Q: What does PBE give for a CsCl-type ZnLa(110) slab [Pm-3m, cubic] (thickness t = 8.0 Å)?
A: The density of states within about 0.2 eV of the Fermi energy is 0.897 states/eV per atom.